We ran r2SCAN on NaBrF<sub>2</sub> in No. 166 and found that its theoretical band gap is 1.88 eV.

When zinc-blende CoN (biaxially strained by +1% in the (110) plane) is calculated with r2SCAN, the density is 6.404 g/cm³, the mean distance to the nearest neighbour is 1.825 Å, the shortest distance from N to its first shell of neighbours is 1.825 Å, the longest distance from N to its first shell of neighbours is 1.838 Å and the strain normal to the (110) plane is -1.298 %.

We ran LDA (VWN) on CsCaP in No. 129 and found that its hole mass (harmonic mean over directions) is 1.073 m_e.

We ran HSE06 on Fe<sub>2</sub>AgSe<sub>2</sub> in No. 139 and found that its magnetic moment is 1.23 μB per atom.

We ran rev-vdW-DF2 on Sb<sub>2</sub>O<sub>3</sub> in No. 12 and found that its onset of strong absorption (10 per μm) is 2.443 eV, its reflectance at 589 nm is 28.61 %, its refractive index at 589 nm is 3.266, its extinction coefficient at 589 nm is 0.318, its refractive index at 193 nm is 1.647 and its extinction coefficient at 193 nm is 1.856. Measurements on Sb2O3 (senarmontite, Fd-3m) find a refractive index of 2.08 (single crystal, at 589 nm).

When Sr<sub>2</sub>CuF<sub>8</sub> in No. 12 is calculated with r2SCAN, the magnetic moment is 0.09 μB per atom.

We ran r2SCAN on BaAsO<sub>3</sub> in No. 225 and found that its theoretical band gap is 0.69 eV.

When V2W2Mo3 in C2/m (-1.5% biaxial strain in the (001) plane) is calculated with PBEsol, the volume is 14.5 Å³ per atom.